When α-F₃N is calculated with the Bethe-Salpeter equation for an X-ray absorption spectrum (on r2SCAN's bands), the BSE-calculated cross-section σ at the first peak of the nitrogen K-edge NEXAFS spectrum is 24.3 Mb.